When the gas-phase reaction Be(NMe2)2 → Be(NMe2) + NMe2 is calculated with PBE0-D3(BJ), the Be-N bond distance to the departing ligand in the reactant complex is 1.508 Å, the total Wiberg-Mayer bond order to the dissociating ligand is 0.50, the compliance-based force constant of the bond that breaks is 437 N/m, the net Bader charge on the leaving group in the reactant is -0.85 e and the D_e to unrelaxed fragments is 419 kJ/mol.